Calculated properties

crystal; system; method; remark; result
aniline adsorbed on Pt(111), with a quarter layer of O in fcc hollows (2×2); undissociated, 0.94 molecules/nm²; r2SCAN+rVV10; a bond of the surface opens; "deformation energy of the surface 5.01 eV; deformation energy of the adsorbate 6.94 eV; interaction energy of the deformed adsorbate and surface -13.99 eV; nonlocal dispersion term of the adsorption energy -0.86 eV"
O3 on GaN(0001) carrying Cl at a 3:4 ratio to the top Ga atoms; undissociated, 0.95 molecules/nm²; r2SCAN+rVV10; "distant slab atoms move, so it may depend on the cell's size; the slab has an unscreened polarization field; at best metastable, as a reacted form is lower in r2SCAN+rVV10"; "deformation energy of the surface 0.69 eV; deformation energy of the adsorbate 0.22 eV; interaction energy of the deformed adsorbate and surface -1.23 eV; nonlocal dispersion term of the adsorption energy -0.22 eV; zero-point energy change on adsorption 0.05 eV; highest harmonic wavenumber of the adsorbate 1307 cm-1"
Ti(OiPr)4 adsorbed on hydroxylated wurtzite ZnO(0001), with 5.6 bridging OH per nm²; undissociated, 0.69 molecules/nm²; r2SCAN+rVV10; "partly dissociated, with a bond stretched by over 18%; the slab has an unscreened polarization field; a bond of the surface opens"; "deformation energy of the surface 3.12 eV; deformation energy of the adsorbate 3.06 eV; interaction energy of the deformed adsorbate and surface -8.90 eV; nonlocal dispersion term of the adsorption energy -1.08 eV"
EtOH adsorbed on fluorinated bixbyite In2O3(111), with 10.1 F per nm²; undissociated, 0.56 molecules/nm²; r2SCAN+rVV10; "one of several forms of this termination; a bond of the surface opens"; "deformation energy of the surface 0.50 eV; deformation energy of the adsorbate 0.11 eV; interaction energy of the deformed adsorbate and surface -2.16 eV; nonlocal dispersion term of the adsorption energy -0.29 eV"
O2 on the bare copper (110) surface; undissociated, 0.93 molecules/nm²; r2SCAN+rVV10; at best metastable, as a reacted form is lower in r2SCAN+rVV10; "deformation energy of the surface 0.18 eV; deformation energy of the adsorbate 2.18 eV; interaction energy of the deformed adsorbate and surface -4.28 eV; nonlocal dispersion term of the adsorption energy -0.17 eV; zero-point energy change on adsorption 0.02 eV; highest harmonic wavenumber of the adsorbate 463 cm-1"
HfI4(ads) on bare cubic-phase TaN(100), distorted; undissociated, 0.65 molecules/nm²; r2SCAN+rVV10; "distant slab atoms move, so it may depend on the cell's size; the thin slab distorts; the surface is metastable, as it has a lower form"; "deformation energy of the surface 1.42 eV; deformation energy of the adsorbate 2.73 eV; interaction energy of the deformed adsorbate and surface -8.69 eV; nonlocal dispersion term of the adsorption energy -1.13 eV; zero-point energy change on adsorption 0.02 eV; highest harmonic wavenumber of the adsorbate 166 cm-1"
MoCl5 on a-HfO2 with 6.7 F per nm²; undissociated, 0.84 molecules/nm²; r2SCAN+rVV10; "partly dissociated, with a bond stretched by over 18%; one small patch, and a learned potential made the glass; the surface is metastable, as it has a lower form; a bond of the surface opens"; "deformation energy of the surface 7.11 eV; deformation energy of the adsorbate 2.22 eV; interaction energy of the deformed adsorbate and surface -11.18 eV; nonlocal dispersion term of the adsorption energy -0.61 eV; zero-point energy change on adsorption 0.04 eV; highest harmonic wavenumber of the adsorbate 907 cm-1"
SiH2(NEt2)2 adsorbed on a free monolayer of h-BN; undissociated, 0.74 molecules/nm²; r2SCAN+rVV10; -; "deformation energy of the surface 0.01 eV; deformation energy of the adsorbate 0.07 eV; interaction energy of the deformed adsorbate and surface -0.69 eV; nonlocal dispersion term of the adsorption energy -0.48 eV"
GaEt3 adsorbed on Ge(100)-(2×1), with one OH and one H on each dimer, and every OH on the same side of the row; undissociated, 0.78 molecules/nm²; r2SCAN+rVV10; at best metastable, as a reacted form is lower in r2SCAN+rVV10; "deformation energy of the surface 0.14 eV; deformation energy of the adsorbate 0.19 eV; interaction energy of the deformed adsorbate and surface -1.52 eV; nonlocal dispersion term of the adsorption energy -0.48 eV"
O3 on zinc-blende ZnS(110) with one H2S per top Zn, two thirds molecular and one third as SH + H; undissociated, 0.82 molecules/nm²; r2SCAN+rVV10; at best metastable, as a reacted form is lower in r2SCAN+rVV10; "deformation energy of the surface 0.11 eV; deformation energy of the adsorbate 0.05 eV; interaction energy of the deformed adsorbate and surface -0.65 eV; nonlocal dispersion term of the adsorption energy -0.15 eV; zero-point energy change on adsorption 0.03 eV; highest harmonic wavenumber of the adsorbate 1119 cm-1"
SiMe3(NHSiMe3) adsorbed on Si0.5Ge0.5(100)-(2×1), with one Cl on each dimer atom; undissociated, 0.82 molecules/nm²; r2SCAN+rVV10; one random arrangement of the alloy; "deformation energy of the surface 0.00 eV; deformation energy of the adsorbate 0.01 eV; interaction energy of the deformed adsorbate and surface -0.50 eV; nonlocal dispersion term of the adsorption energy -0.37 eV"
O2 adsorbed on α-cristobalite SiO2(101) with 4.9 Si-H per nm²; undissociated, 0.61 molecules/nm²; r2SCAN+rVV10; at best metastable, as a reacted form is lower in r2SCAN+rVV10; "deformation energy of the surface 0.00 eV; deformation energy of the adsorbate 0.00 eV; interaction energy of the deformed adsorbate and surface -0.14 eV; nonlocal dispersion term of the adsorption energy -0.09 eV; zero-point energy change on adsorption 0.02 eV; highest harmonic wavenumber of the adsorbate 1622 cm-1"
RuCp2 adsorbed on fluorinated α-Al2O3(1-102), with 8.2 terminal F and 8.2 bridging F per nm²; undissociated, 0.82 molecules/nm²; r2SCAN+rVV10; "the clean slab may have lower forms; the surface is metastable, as it has a lower form; a bond of the surface opens"; "deformation energy of the surface 3.15 eV; deformation energy of the adsorbate 0.47 eV; interaction energy of the deformed adsorbate and surface -5.99 eV; nonlocal dispersion term of the adsorption energy -0.54 eV"
HNMe2 adsorbed on amorphous Si3N4 with 4.3 F and 4.3 NH per nm²; undissociated, 0.86 molecules/nm²; r2SCAN+rVV10; "one small patch, and a learned potential made the glass; the surface is metastable, as it has a lower form"; "deformation energy of the surface 0.81 eV; deformation energy of the adsorbate 0.05 eV; interaction energy of the deformed adsorbate and surface -1.94 eV; nonlocal dispersion term of the adsorption energy -0.29 eV"
XeF2 adsorbed on fluorinated rutile SnO2(110), with 4.7 terminal F and 4.7 bridging F per nm²; coverage 0.78 per nm², intact; r2SCAN+rVV10; -; "deformation energy of the surface 0.07 eV; deformation energy of the adsorbate 0.01 eV; interaction energy of the deformed adsorbate and surface -0.56 eV; nonlocal dispersion term of the adsorption energy -0.18 eV; zero-point energy change on adsorption 0.02 eV; highest harmonic wavenumber of the adsorbate 548 cm-1"
HCOOH on Si(111) terminated by one Cl atom per surface Si atom; undissociated, 0.87 molecules/nm²; r2SCAN+rVV10; -; "deformation energy of the surface 0.00 eV; deformation energy of the adsorbate 0.00 eV; interaction energy of the deformed adsorbate and surface -0.23 eV; nonlocal dispersion term of the adsorption energy -0.11 eV; zero-point energy change on adsorption 0.02 eV; highest harmonic wavenumber of the adsorbate 3649 cm-1"
WF6 on an AlN(10-10) slab terminated by one OH per top Al atom and one H per top N atom; undissociated, 1.08 molecules/nm²; r2SCAN+rVV10; "partly dissociated, with a bond stretched by over 18%; the surface is metastable, as it has a lower form; at best metastable, as a reacted form is lower in r2SCAN+rVV10; a bond of the surface opens"; "deformation energy of the surface 3.96 eV; deformation energy of the adsorbate 3.92 eV; interaction energy of the deformed adsorbate and surface -9.25 eV; nonlocal dispersion term of the adsorption energy -0.43 eV"
RuCp2 adsorbed on bare ZrN(100); coverage 0.73 per nm², intact; r2SCAN+rVV10; partly dissociated, with a bond stretched by over 18%; "deformation energy of the surface 1.80 eV; deformation energy of the adsorbate 6.55 eV; interaction energy of the deformed adsorbate and surface -10.43 eV; nonlocal dispersion term of the adsorption energy -0.87 eV"
atomic N adsorbed on amorphous Ta2O5 with 4.7 OH per nm²; coverage 0.79 per nm²; r2SCAN+rVV10; "one small patch, and a learned potential made the glass; the surface is metastable, as it has a lower form; a bond of the surface opens"; "deformation energy of the surface 3.44 eV; interaction energy of the deformed adsorbate and surface -4.96 eV; nonlocal dispersion term of the adsorption energy -0.11 eV; zero-point energy change on adsorption 0.12 eV; highest harmonic wavenumber of the adsorbate 1258 cm-1"